Within rev-vdW-DF2, VCsN2 [Fd-3m] is found to have a volume of 18.3 Å³/atom.

Cs2HfSe3 [Cmcm] was studied in MACE-MPA-0+D3(BJ) (machine-learned potential), where its lowest optical phonon at the zone centre (negative if imaginary) equals 27.71 cm⁻¹.

Within HSE, Sn4CGe3 [Amm2] is found to have a formation energy of 0.57 eV/atom.

Within GGA-PBEsol, InZn3Zr2 [Pmm2] (remark: without LO-TO splitting) is found to have a highest zone-center phonon of 244 cm-1.